Simulation summary

Compound; Space group; Case; Theory; Enthalpy of dissolution per Ag atom [eV]; Enthalpy of dissolution per Ag atom at saturation [eV]; Volume change per Ag solute atom [Å^3]
NbFeSi2; Pbam; dilute limit of Ag doping; DFT-r2SCAN; 1.64; 1.64; 8.3
YZr4N6; Cmcm; dilute Ag solute; DFT-r2SCAN; 1.86; 1.86; 2.4
FeCo10B3; Fm-3m; dilute limit of Ag doping; DFT-r2SCAN; 1.25; 1.25; 6.0
AlB2-type TaB2; -; dilute limit of Ag doping; DFT-r2SCAN; 2.60; 2.60; 3.3
ordered Ta0.5Nb0.5C; R-3m; dilute limit of Ag doping; DFT-r2SCAN; 4.35; 4.35; 3.4
Ti4N; Cmmm; dilute limit of Ag doping; DFT-r2SCAN; 1.22; 1.35; 0.2
Ti2CN; P4/mmm; dilute limit of Ag doping; DFT-r2SCAN; 4.96; 4.96; 6.4
Zr2TaC2; C2/c; dilute limit of Ag doping; DFT-r2SCAN; 3.77; 3.78; 0.9
Ta5N6; P63/mcm; dilute limit of Ag doping; DFT-r2SCAN; 1.87; 1.87; 4.1